compound, case, theory, remark, net W gain per ALD cycle at a substrate temperature of 100 °C [atoms/nm²], net W gain per ALD cycle at a substrate temperature of 200 °C [atoms/nm²], net W gain per ALD cycle at a substrate temperature of 300 °C [atoms/nm²], net W gain per ALD cycle at a substrate temperature of 400 °C [atoms/nm²]
"thermal ALD of W on W(110) from W(CH3)6, then HCOOH", "doses: 10 Pa for 2 s then 100 Pa for 10 s, with 5 s purges", a mean-field microkinetic model on r2SCAN+rVV10//rev-vdW-DF2 (worse than guessing on published processes), "this model missed its lab check; the model has no sink for the precursor's carbon, so any that stays limits growth; saturation is unsure, as dense layers rebuild the surface; no growth of W, with solid C favoured; that may be false, as this functional puts deposition too far uphill", 0.00, 0.00, 0.00, 0.00